Calculated properties

formula & system & method & remark & core-level Zr 3d5/2 binding energy (from the vacuum level of the adsorbate-free surface, calibrated to one measured line) [eV] \\
\hline
(-111)-oriented monoclinic ZrO2 after surface hydroxylation (4.5 × 10¹⁴ OH/cm² in bridging sites) & surface Zr atom (bonded to 6 O, and to N of the adsorbate; 1.5 Å below the adsorbate-free surface's top heavy atom; one of 2 alike) beside the adsorbed product of the step O-Zr(NMe2)3* + O3 → O-Zr(NMe2)2(NMeCH2-OOOH)* (earlier: Zr(NMe2)4 binds at O-H and loses NMe2 as HNMe2), surface concentration Γ = 0.75 nm⁻² & r2SCAN ΔSCF on r2SCAN+rVV10 geometries & its lab check passed, but had no case like this; its calibration, in a metal, may not carry over; the product may have lower forms; less sure for a transition metal in a compound & 186.04 \\
hydroxylated α-cristobalite SiO2(101) (single silanols, 4.9 OH/nm²) & Zr atom (in Cl2H2NZr; bonded to N and 2 Cl, and to 2 O of the surface) of the adsorbed product of the step O-ZrCl3* + NH3 → O-ZrCl2(NH2)* + HCl (earlier: ZrCl4 binds at O-H and loses Cl as HCl), surface concentration Γ = 0.61 nm⁻² & r2SCAN ΔSCF on r2SCAN+rVV10 geometries & its lab check passed, but had no case like this; its calibration, in a metal, may not carry over; the product may have lower forms; less sure for a transition metal in a compound & 188.20 \\